1. MgSbO3 (R3, No. 146), spin-unpolarized: r²SCAN crystallographic density Dx 5.49 g/cc, cohesive energy Ec 4.54 eV atom⁻¹
2. In3La(100) surface (Pm-3m, No. 221): r²SCAN specific surface energy 0.8 J/m²
3. ZrHf2GeO8 (I-42m, No. 121): PBE0 ion-clamped dielectric constant 4.33, min. optical phonon freq. (Γ point) 85 cm^-1, highest optical phonon frequency for q → 0 including the nonanalytic term 806 cm^-1
4. MgSO3 (R-3, No. 148): HSE computed band gap Eg 6.4 eV